First-principles data

## TaN (P-6m2), WC-type structure, under a constant hydrostatic pressure of 4 GPa, in tension along [0001], other stresses relaxed, stress and strain counted from the hydrostatic state
DFT (r2SCAN) results
distance between the Ta-N neighbours that the load stretches most (at 12.5% tensile strain): 2.319 Å
distance between the Ta-N neighbours that the load stretches most (at 15% tensile strain): 2.343 Å